{"compound": "diamond cubic silicon", "system": "O_i–S_Si, net charge +2 e", "method": "r2SCAN", "remark": "such values missed their lab check; one k-point can split like atoms by about 0.3 eV; the frozen core may make Si's shifts 10 to 20% too large", "initial-state Si 2p binding-energy shift from the perfect crystal (one atom 1.4 Å from the defect's centre) [eV]": 1.92, "initial-state Si 2p binding-energy shift from the perfect crystal (mean over 2 atoms 2.8 Å from the defect's centre) [eV]": 1.65, "initial-state Si 2p binding-energy shift from the perfect crystal (one atom 3.0 Å from the defect's centre) [eV]": 0.88, "initial-state Si 2p binding-energy shift from the perfect crystal (mean over 2 atoms 3.3 Å from the defect's centre) [eV]": 0.55, "initial-state Si 2p binding-energy shift from the perfect crystal (one atom 3.5 Å from the defect's centre) [eV]": 1.50, "initial-state Si 2p binding-energy shift from the perfect crystal (mean over 2 atoms 3.6 Å from the defect's centre) [eV]": 0.69}